{"compound": "c-elemental silicon", "system": "Au–S defect pair (AuSi–SSi), charge +1, spin 1, about C3v symmetry, nucleus: Si with 4 Si at 2.34 to 2.36 Å, 3.85 Å from the atom with the most spin, mean of 6 alike", "method": "r2SCAN on HSE06 geometries", "remark": "the ground state is unsure", "atomic spin population (Voronoi partitioning) [electrons]": 0.041}
{"compound": "HfO2", "space_group": "Pca21", "system": "Mg on Hf's site next to a vacancy of O, charge -1, spin 1/2, on the O site with 3 Hf at a mean 2.10 Å, about C1 symmetry, nucleus: Hf with 6 O at 2.01 to 2.23 Å, 3.56 Å from the atom with the most spin", "method": "PBEsol on HSE06 geometries", "remark": "the electron may be partly the host's own", "atomic spin population (Voronoi partitioning) [electrons]": 0.195}
{"compound": "A-lanthanum(III) oxide", "system": "Y–vacancy defect pair (YLa–VO), charge -1, spin 1/2, on the O site with 6 La at a mean 2.73 Å, about C1 symmetry, nucleus: La with 7 O at 2.36 to 2.84 Å, with the most spin", "method": "r2SCAN on HSE06 geometries", "remark": "this charge is never the stable one; the defect's images may have set the spin's place", "atomic spin population (Voronoi partitioning) [electrons]": 0.081}
{"compound": "monoclinic zirconium oxide", "system": "C–Sc defect pair (CO–ScZr), charge +1, spin 1, on the O site with 3 Zr at a mean 2.09 Å, about C1 symmetry, nucleus: Sc with 6 O at 2.03 to 2.22 Å and 1 C at 2.37 Å, part of the defect, 2.37 Å from the atom with the most spin", "method": "PBEsol on HSE06 geometries", "atomic spin population (Voronoi partitioning) [electrons]": 0.089}
{"compound": "diamond-cubic Ge", "space_group": "Fd-3m", "system": "Bi on Ge's site next to a vacancy of Ge, at the measured lattice, charge 0, spin 1/2, about Cs symmetry, nucleus: Ge with 3 Ge at 2.46 to 2.49 Å, 3.59 Å from the atom with the most spin", "method": "PBEsol on HSE06 geometries", "remark": "probably depends on the cell's size; sensitive to the k-mesh", "atomic spin population (Voronoi partitioning) [electrons]": 0.006}
{"compound": "zinc-blende Si0.5Ge0.5", "system": "Zn at an interstitial site (Zn_i), an ordered alloy, charge +1, spin 1/2, about Td symmetry, nucleus: Ge with 4 Si at 2.40 to 2.41 Å, 4.9 Å from the atom with the most spin, mean of 4 alike", "method": "PBEsol on HSE06 geometries", "remark": "another electronic state than HSE06's; not a gapped ground state in this method", "atomic spin population (Voronoi partitioning) [electrons]": 0.005}
{"compound": "rutile stannic oxide", "space_group": "P42/mnm", "system": "Ga–In defect pair (GaSn–InSn), charge -1, spin 1/2, about Cs symmetry, nucleus: Sn with 6 O at 2.04 to 2.07 Å, 4.78 Å from the atom with the most spin", "method": "hybrid DFT (HSE06)", "atomic spin population (Voronoi partitioning) [electrons]": 0.000}
{"compound": "4H-carborundum", "system": "Mg–N defect pair (MgSi–NC), 4H polytype, charge +1, spin 1, on the hexagonal site of C and the quasi-cubic site of Si, about Cs symmetry, nucleus: Si with 4 C at 1.85 to 1.88 Å, 1.85 Å from the atom with the most spin, mean of 2 alike, the lower in isotropic coupling's size of 2 such", "method": "r2SCAN on HSE06 geometries", "atomic spin population (Voronoi partitioning) [electrons]": 0.003}
{"compound": "zinc-blende indium(III) phosphide", "space_group": "F-43m", "system": "Au atom occupying an In lattice site (AuIn), charge +1, spin 3/2, about Td symmetry, nucleus: In with 4 P at 2.56 Å, 7.22 Å from the atom with the most spin, mean of 12 alike", "method": "DD-PBE0 on HSE06 geometries", "remark": "the ground state is unsure", "atomic spin population (Voronoi partitioning) [electrons]": -0.001}
{"compound": "β-gallia", "system": "N–S defect pair (NO–SO), charge 0, spin 1/2, on the O site with 3 Ga at a mean 1.91 Å and the O site with 3 Ga at a mean 1.87 Å, about C1 symmetry, nucleus: Ga with 4 O at 1.83 to 1.86 Å, 3.29 Å from the atom with the most spin", "method": "r2SCAN on HSE06 geometries", "remark": "this charge is never the stable one", "atomic spin population (Voronoi partitioning) [electrons]": -0.002}
{"compound": "ordered Hf0.5Zr0.5O2", "space_group": "Pc", "system": "Al–Ta defect pair (AlZr–TaHf), polar orthorhombic phase, Hf and Zr in alternate (001) planes, charge +1, spin 1/2, about C1 symmetry, nucleus: Zr with 7 O at 2.04 to 2.48 Å, 2.48 Å from the atom with the most spin", "method": "PBEsol on HSE06 geometries", "remark": "a lower, rearranged state exists", "atomic spin population (Voronoi partitioning) [electrons]": -0.006}
{"compound": "wurtzite GaN", "space_group": "P63mc", "system": "Fe on Ga's site next to Zn on Ga's site, charge 0, spin 2, about C1 symmetry, nucleus: Fe with 4 N at 1.87 to 1.95 Å, part of the defect and with the most spin", "method": "r2SCAN on HSE06 geometries", "atomic spin population (Voronoi partitioning) [electrons]": 3.576}
{"compound": "ZB gallium(III) arsenide", "system": "Mg–vacancy defect pair (MgGa–VAs), charge +1, spin 1/2, about C3v symmetry, nucleus: As with 4 Ga at 2.44 to 2.47 Å, 6.01 Å from the atom with the most spin, mean of 3 alike", "method": "DD-PBE0 on HSE06 geometries", "remark": "this charge is never the stable one; not fully relaxed", "atomic spin population (Voronoi partitioning) [electrons]": 0.008}
{"compound": "cubic gallium(III) phosphide", "system": "Si–vacancy defect pair (SiGa–VGa), charge 0, spin 1, about Cs symmetry, nucleus: Si with 4 P at 2.23 to 2.30 Å, part of the defect, 4.55 Å from the atom with the most spin", "method": "hybrid DFT (HSE06)", "atomic spin population (Voronoi partitioning) [electrons]": -0.002, "integrated s spin density inside the atomic PAW sphere [electrons]": -0.001, "p-projected spin magnetization within the atom's PAW sphere [electrons]": -0.001, "integrated d spin density inside the atomic PAW sphere [electrons]": 0.001}
{"compound": "α-quartz silicon dioxide", "space_group": "P3221", "system": "C–Li defect pair (C_O–Li_i), charge 0, spin 1/2, about C1 symmetry, nucleus: Si with 3 O at 1.61 to 1.62 Å and 1 C at 1.83 Å, 1.83 Å from the atom with the most spin", "method": "r2SCAN on HSE06 geometries", "atomic spin population (Voronoi partitioning) [electrons]": 0.011}
{"compound": "Si2N2O", "space_group": "Cmc21", "system": "vanadium (V, which isn't a vacancy) on Si's site, charge -1, spin 1, about C1 symmetry, nucleus: Si with 1 O at 1.63 Å and 3 N at 1.67 to 1.74 Å, 3.0 Å from the atom with the most spin", "method": "DD-PBE0 on HSE06 geometries", "atomic spin population (Voronoi partitioning) [electrons]": 0.007}
{"compound": "HfSiO4", "space_group": "I41/amd", "system": "P on Si's site next to a vacancy of Si, charge 0, spin 1/2, about C1 symmetry, nucleus: Hf with 8 O at 1.96 to 2.41 Å, 3.18 Å from the atom with the most spin", "method": "r2SCAN on HSE06 geometries", "atomic spin population (Voronoi partitioning) [electrons]": -0.002}
{"compound": "anatase titania", "system": "Cr atom occupying a Ti lattice site (CrTi), charge 0, spin 1, about C2v symmetry, nucleus: Ti with 6 O at 1.94 to 1.98 Å, 3.75 Å from the atom with the most spin, mean of 2 alike", "method": "hybrid DFT (HSE06)", "atomic spin population (Voronoi partitioning) [electrons]": 0.002, "p-projected spin magnetization within the atom's PAW sphere [electrons]": -0.001, "integrated d spin density inside the atomic PAW sphere [electrons]": 0.002}
{"compound": "zircon-type ZrSiO4", "system": "La–vacancy defect pair (LaZr–VO), charge 0, spin 1/2, about Cs symmetry, nucleus: Si with 3 O at 1.61 to 1.62 Å, with the most spin", "method": "r2SCAN on HSE06 geometries", "remark": "this charge is never the stable one", "atomic spin population (Voronoi partitioning) [electrons]": 0.543}
{"compound": "zincite (zinc(II) oxide)", "system": "Ag–N defect pair (AgZn–NO), charge +2, spin 1, about Cs symmetry, nucleus: Ag with 1 N at 2.13 Å and 2 O at 2.25 Å, part of the defect, 2.13 Å from the atom with the most spin", "method": "hybrid DFT (HSE06)", "atomic spin population (Voronoi partitioning) [electrons]": 0.138, "integrated s spin density inside the atomic PAW sphere [electrons]": 0.010, "p-projected spin magnetization within the atom's PAW sphere [electrons]": 0.009, "integrated d spin density inside the atomic PAW sphere [electrons]": 0.067, "f-electron spin density integrated over the atomic PAW sphere [electrons]": 0.001}
{"compound": "alpha-Al2O3", "space_group": "R-3c", "system": "Cl on O's site next to Ga on Al's site, charge +2, spin 1/2, about C1 symmetry, nucleus: Al with 6 O at 1.83 to 1.98 Å, 1.94 Å from the atom with the most spin", "method": "PBEsol on HSE06 geometries", "atomic spin population (Voronoi partitioning) [electrons]": -0.002}
{"compound": "c-indium sesquioxide", "system": "Al–Mo defect pair (AlIn–MoIn), charge +1, spin 1, on the In site with 6 O at a mean 2.18 Å and the In site with 6 O at a mean 2.19 Å, about C1 symmetry, nucleus: Mo with 6 O at 2.01 to 2.17 Å, part of the defect and with the most spin", "method": "PBEsol on HSE06 geometries", "remark": "not a gapped ground state in this method", "atomic spin population (Voronoi partitioning) [electrons]": 1.327}
{"compound": "cubic carbon (C)", "space_group": "Fd-3m", "system": "Be–N defect pair (BeC–NC), charge +1, spin 1, about C3v symmetry, nucleus: C with 3 C at 1.49 to 1.51 Å and 1 Be at 1.71 Å, with the most spin, mean of 3 alike", "method": "r2SCAN on HSE06 geometries", "atomic spin population (Voronoi partitioning) [electrons]": 0.226}